HSE06@PBE gives ZnAl2GeN4 (Pm) a computed E_gap of 3.0 eV.
DFT (PBEsol) predicts that Tl2AuCuO2 (C2/m) has a volume of 21 Å³ per atom.
SevenNet-l3i5 (machine-learned potential) gives Fe3Co2Pd5 (C2/m) (ε_biax = +0.8% in the (100) plane) a volume of 14 Å³ per atom.
PBE0@PBE gives a sheet of GeSb2Se4 (remark: doubtful) a conduction band minimum below the vacuum level of 5.2 eV.